{"compound": "NbRuRhAl", "space_group": "I4̄m2, no. 119", "method": "HSE06", "remark": "without LO-TO splitting", "highest Γ-point phonon frequency [cm-1]": 316}
{"compound": "ReFeNi", "space_group": "P3m1, no. 156", "method": "LDA", "remark": "not the ground state", "theoretical energy band gap [eV]": 0.0}
{"compound": "TiAlO₃", "space_group": "R3̄, no. 148", "system": "at the lattice parameters of TiRuO₃", "method": "r2SCAN", "average distance from each atom to its closest neighbor [angstrom]": 1.976, "average Al-site bond length (6 nearest neighbors) [angstrom]": 1.995}
{"compound": "VTaP₂", "space_group": "Imm2, no. 44", "method": "HSE06", "remark": "doubtful: it includes the strain energy of another functional's geometry", "E_form [eV/atom]": -1.0}
{"compound": "TiMoGe₂Si₂", "space_group": "F222, no. 22", "method": "HSE06", "theoretical energy band gap [eV]": 0.0}
{"compound": "Cs₂SrF₄", "space_group": "I4/mmm, no. 139", "method": "WC", "theoretical energy band gap [eV]": 5.8}
{"compound": "LiH₄WNS₄", "space_group": "I4̄, no. 82", "method": "PET-MAD-S 1.6+D3(BJ) (machine-learned potential)", "volume per atom [A^3/atom]": 17}
{"compound": "V3Mn", "space_group": "Cmmm", "method": "HSE03", "electronic density of states near the Fermi level (within about 0.2 eV) [states/eV per atom]": 0.793, "mean magnitude of the group velocity on the Fermi surface [10⁵ m/s]": 4.496}
{"compound": "cubic tungsten monocarbide", "system": "at the lattice parameters of TiC", "method": "LDA", "electronic density of states near the Fermi level (within about 0.2 eV) [states/eV per atom]": 0.485}
{"compound": "SrMg₂H₆", "space_group": "P4/mmm, no. 123", "system": "at 8 gigapascals", "method": "N12", "static k value": 8}
{"compound": "Ga₂AlB₃N₂As₄", "space_group": "Cm, no. 8", "method": "PBEsol", "enthalpy of mixing ΔH_mix from the P3m1 end members GaB₂NAs₂ and GaAl₂NAs₂ [meV atom⁻¹]": 98.04}
{"compound": "Cd₃Hg₂Te₅", "space_group": "R3m, no. 160", "method": "PBEsol", "lowest ω_opt(Γ) (< 0 if imaginary) [cm-1]": 18.29}
{"compound": "orthorhombic dicadmium stannate", "method": "r2SCAN+D3(BJ)", "remark": "doubtful", "mean electronic dielectric constant ε∞": 4.724, "zero-frequency electronic refractive index (directional average)": 2.173}
{"compound": "Sc₃Pt₂Al", "space_group": "Immm, no. 71", "system": "(001) biaxial strain, ε = -2%", "method": "MACE-MPA-0 (machine-learned potential)", "volume per atom [A^3/atom]": 19}
{"compound": "Sn4Ge3PbSi2", "space_group": "R3m", "method": "r2SCAN", "density ρ [g/cm^3]": 5.512, "average distance from each atom to its closest neighbor [angstrom]": 2.625, "lattice parameter a [angstrom]": 4.324, "c lattice constant [angstrom]": 53.35, "average distance between Si and its 4 nearest neighbours [angstrom]": 2.619, "average distance between Pb and its 4 nearest neighbours [angstrom]": 2.686}
{"compound": "Hf₂GaBi₃", "space_group": "P4̄m2, no. 115", "system": "(001) biaxial strain, ε = -3%", "method": "r2SCAN", "lowest ω_opt(Γ) (< 0 if imaginary) [cm-1]": 63.30}
{"compound": "In₂STe₂", "space_group": "Cc, no. 9", "method": "PBEsol", "E_form [eV/atom]": -0.3}
{"compound": "PbZn₃Hg₂S₅Se", "space_group": "Cm, no. 8", "method": "WC", "remark": "doubtful: it includes the strain energy of another functional's geometry", "E_form [eV/atom]": -0.5}
{"compound": "Li₃AlGa₂O₆", "space_group": "P3̄1m, no. 162", "method": "HSE06", "me* [m_e]": 0.46}
{"compound": "VSn", "space_group": "I4/mmm, no. 139", "method": "PBEsol+DMFT", "largest long-lived d-shell local moment in the paramagnetic state [Bohr magnetons]": 0.298, "max. d-shell μ_inst [Bohr magnetons]": 1.922, "quasiparticle mass enhancement 1/Z": 1.312}
{"compound": "AlRhF₆", "space_group": "R3̄, no. 148", "system": "under uniaxial strain of -3% in the [11̄00] direction", "method": "B3PW91", "theoretical lowest direct band-gap energy E_dir [eV]": 4.550}
{"compound": "Sc₃CuAl₂", "space_group": "P4/mmm, no. 123", "method": "PBEsol", "remark": "without LO-TO splitting", "highest Γ-point phonon frequency [cm-1]": 290}
{"compound": "Ti₄Ta₄CrMo", "space_group": "P1̄, no. 2", "method": "PBEsol", "K0 [GPa]": 171}
{"compound": "Nb8Ag3Pd", "space_group": "C2/m", "method": "r2SCAN", "volume per atom [A^3/atom]": 17}